First-principles data

We ran GGA-PBEsol on CoFe$_6$IrTi$_8$ [I4/mmm] and found that its S-wave velocity of the polycrystalline material is 3.370 km s⁻¹ and its Debye temperature (elastic) is 480.4 K.
When PdV$_2$ [Cmcm] is calculated with WC (remark: doubtful: it includes the strain energy of another functional's geometry), the energy difference ΔE with respect to the Fmmm ordered configuration is 29.44 meV atom⁻¹.
When As$_2$BGa$_2$P [Imm2] (+3% biaxial strain parallel to (001)) is calculated with LDA, the mean atomic volume is 19 Å³/atom.
When AuCuIn$_2$Ni$_2$ [Cmmm] (uniaxial strain ∥ [001]: -3%) is calculated with r²SCAN, the average DOS within approximately ±0.2 eV of the Fermi level is 0.460 states/eV per atom, the strain energy E$_s$ is 1.569 meV atom⁻¹ and the stress along the uniaxial loading direction (positive for tension) is -1.398 GPa.
When Ag$_3$Br$_7$Hf [Cm] is calculated with r²SCAN (remark: doubtful), the average electron effective mass is 1.43 m₀.
When NiW$_3$ [Pm$\bar{3}$n] is calculated with GGA-PBEsol, the density is 17.54 g/cc, the mean NN distance is 2.507 Å, the unit-cell edge length a is 4.871 Å and the mean bond length between the W site and its 14 nearest neighbours is 2.830 Å.
We ran r²SCAN on Ca$_2$Co$_2$CuO$_5$ [Amm2] (+2% biaxial (001) strain at constant perpendicular cell length) and found that its magnetization M is 0.5 μB per atom.
We ran HSE on ordered MnP$_{0.25}$As$_{0.75}$ [Pm] (uniaxial strain ∥ [001]: +1.2%) and found that its theoretical band-gap energy is 0.0 eV.